DFT results

formula & case & functional & remark & EB(Mo 3d5/2) (EF = 0, calibrated to one experimental line) [eV] & Mo 3d5/2 binding energy shift relative to the substrate peak [eV] \\
\hline
bare Mo(110) & surface Mo atom (bonded to 10 Mo, and to Cl of the adsorbate; level with the adsorbate-free surface's top heavy atom; one of 5 alike) beside the adsorbed product of the step SiCl4 → SiCl3* + Cl*, coverage 0.89 per nm² & PBEsol ΔSCF on r2SCAN+rVV10 geometries & its lab check passed, but had no case like this; the product may have lower forms & 227.75 & -0.15 \\